Computed values

Within DD-PBE0 on HSE06 geometries, the As–vacancy pair (E center) (VGe–AsGe) in diamond-cubic Ge in Fd-3m, #227 (at the measured lattice, charge -2, spin 1/2, about Cs symmetry, nucleus: Ge with 3 Ge at 2.48 to 2.53 Å, with the most spin, mean of 2 alike) (remark: probably depends on the cell's size; sensitive to the k-mesh; the isotropic part lacks core polarization) is found to have an isotropic ⁷³Ge hyperfine coupling a of -138 MHz and an axial ⁷³Ge hyperfine coupling b (A∥ = a + 2b) of -5.13 MHz.